Computed values

r2SCAN run on Rh2BaSi2 (space group P21/c), (100) facet, Si-terminated, with Rh beneath finished: outward relaxation of surface Si atoms relative to the slab center = 0.00 Å
r2SCAN run on anglesite (PbSO4) (space group Pnma), (210) surface, ending in O over O and PbSO2 finished: outward relaxation of surface O atoms relative to the slab center = 0.26 Å
r2SCAN run on Ni4GeSi3 (space group P21/m), (012) facet, GeSi3-terminated, with 4 Ni beneath finished: outward relaxation of surface Si atoms relative to the slab center = -0.19 Å, outward relaxation of surface Ge atoms relative to the slab center = 0.07 Å
r2SCAN run on RhZr (space group Cmcm), (010) facet, Zr-terminated, with Rh beneath finished: outward relaxation of surface Zr atoms relative to the slab center = -0.16 Å
r2SCAN run on Y2MgZn4 (space group C2/m), (010) surface, ending in Y2MgZn4 over Y2MgZn4 finished: outward relaxation of surface Y atoms relative to the slab center = 0.02 Å, outward relaxation of surface Mg atoms relative to the slab center = 0.06 Å, outward relaxation of surface Zn atoms relative to the slab center = 0.00 Å
r²SCAN+rVV10 run on SrCa2LaTe4 (space group P2/m), (111) surface, ending in SrCa2LaTe4 over SrCa2LaTe4 finished: outward relaxation of surface Te atoms relative to the slab center = 0.11 Å, outward relaxation of surface Ca atoms relative to the slab center = -0.15 Å, outward relaxation of surface Sr atoms relative to the slab center = -0.05 Å, outward relaxation of surface La atoms relative to the slab center = -0.22 Å
r2SCAN run on AuLaO3 (space group Pbcm), (110) facet, terminated by 2 O, with La beneath finished: outward relaxation of surface O atoms relative to the slab center = 0.04 Å
r2SCAN run on Mg2SrO3 (space group Immm), (011) facet, terminated by half a layer of Sr, with O beneath finished: outward relaxation of surface Sr atoms relative to the slab center = -0.28 Å
r²SCAN+rVV10 run on simple cubic Bi (space group Pm-3m), (111) surface, ending in Bi over Bi finished: outward relaxation of surface Bi atoms relative to the slab center = 0.15 Å
r2SCAN run on Sc5Te2 (space group Cmcm), (110) facet, Sc-terminated, with Sc, Te, Sc and Sc beneath finished: outward relaxation of surface Sc atoms relative to the slab center = 0.26 Å
r2SCAN run on BaPt5 (space group P6/mmm), (0001) surface, ending in half a plane of BaPt2 over 3 Pt finished: outward relaxation of surface Ba atoms relative to the slab center = -0.23 Å, outward relaxation of surface Pt atoms relative to the slab center = -0.10 Å
r²SCAN+U run on V2FeAg3O8 (space group C2/c), (100) facet, terminated by AgO (out of AgVO2), with VO (out of AgVO2) and O beneath finished: outward relaxation of surface O atoms relative to the slab center = -0.09 Å, outward relaxation of surface Ag atoms relative to the slab center = -0.45 Å
r²SCAN+rVV10 run on BaTeSe3 (space group Pnma), (011) facet, Se-terminated, with Ba beneath finished: outward relaxation of surface Se atoms relative to the slab center = 0.06 Å
r2SCAN run on eta2-AlCu, (31-3) facet, Al-terminated, with AlCu beneath finished: outward relaxation of surface Al atoms relative to the slab center = -0.05 Å
r2SCAN run on 6H-ZnSe (space group P63mc), (10-10) surface, ending in half a plane of ZnSe over ZnSe finished: outward relaxation of surface Zn atoms relative to the slab center = -0.56 Å, outward relaxation of surface Se atoms relative to the slab center = 0.20 Å
r²SCAN+rVV10 run on HfS2 (space group R-3m), (0001) facet, S-terminated, with Hf beneath finished: outward relaxation of surface S atoms relative to the slab center = 0.00 Å
r2SCAN run on La3C3Cl2 (space group P21/c), (102) facet, La-terminated, with LaC2Cl beneath finished: outward relaxation of surface La atoms relative to the slab center = -0.05 Å
r2SCAN run on CaBa3Si2 (space group Ibam), (110) facet, terminated by half a layer of Ba, with Ba beneath finished: outward relaxation of surface Ba atoms relative to the slab center = -0.12 Å
r2SCAN run on ZrIr2 (space group Fd-3m), (311) surface, ending in half a plane of Ir over Zr finished: outward relaxation of surface Ir atoms relative to the slab center = -0.54 Å
r2SCAN run on AgBa3 (space group Cmcm), (001) facet, Ba-terminated, with BaAg beneath finished: outward relaxation of surface Ba atoms relative to the slab center = -0.19 Å
r2SCAN run on Ni2NbAl (space group Fm-3m), (111) surface, ending in half a plane of Al over Ni finished: outward relaxation of surface Al atoms relative to the slab center = -0.24 Å
r2SCAN run on In4Pd2Sc (space group P4/mmm), (100) facet, terminated by half a layer of PdIn2, with ScPdIn2 beneath finished: outward relaxation of surface Pd atoms relative to the slab center = -0.55 Å, outward relaxation of surface In atoms relative to the slab center = 0.00 Å
r²SCAN+rVV10 run on Al2InAs3 (space group Cc), (010) facet, InAlAs2-terminated, with As beneath finished: outward relaxation of surface As atoms relative to the slab center = 0.24 Å, outward relaxation of surface In atoms relative to the slab center = -0.44 Å, outward relaxation of surface Al atoms relative to the slab center = -0.52 Å
r2SCAN run on NbPd6Au (space group P4/mmm), (101) surface, ending in half a plane of PdAu over 2 Pd finished: outward relaxation of surface Au atoms relative to the slab center = -0.14 Å, outward relaxation of surface Pd atoms relative to the slab center = -0.10 Å
r²SCAN+rVV10 run on CuBa (space group P63/mmc), (0001) facet, Ba-terminated, with 2 Cu beneath finished: outward relaxation of surface Ba atoms relative to the slab center = 0.01 Å
r2SCAN run on AgSrAsO4 (space group Cmcm), (112) facet, O-terminated, with O beneath finished: outward relaxation of surface O atoms relative to the slab center = -0.74 Å
r2SCAN run on PtIrNiTi (space group Pmmm), (001) facet, terminated by half a layer of NiPt, with TiIr beneath finished: outward relaxation of surface Ni atoms relative to the slab center = -0.26 Å, outward relaxation of surface Pt atoms relative to the slab center = -0.21 Å
r2SCAN run on Pt2RhSb (space group P4/mmm), (001) surface, ending in half a plane of RhSb over 2 Pt finished: outward relaxation of surface Rh atoms relative to the slab center = -0.28 Å, outward relaxation of surface Sb atoms relative to the slab center = -0.19 Å
r2SCAN run on AlYGeO5 (space group Pbam), (100) facet, terminated by half a layer of Al2O2, with 2 O beneath finished: outward relaxation of surface Al atoms relative to the slab center = -0.67 Å, outward relaxation of surface O atoms relative to the slab center = -0.09 Å
r²SCAN+rVV10 run on ZrPbO3 (space group R-3), (0001) facet, Pb-terminated, with 3 O beneath finished: outward relaxation of surface Pb atoms relative to the slab center = -0.01 Å
r2SCAN run on YSrBS4 (space group P21/m), (010) facet, S-terminated, with SrYBS2 beneath finished: outward relaxation of surface S atoms relative to the slab center = -0.15 Å
r²SCAN+rVV10 run on C14H13AgBF4N5 (space group P-1), (010) facet, terminated by H (out of HF), with F, F (out of HF) and H beneath finished: outward relaxation of surface H atoms relative to the slab center = 0.04 Å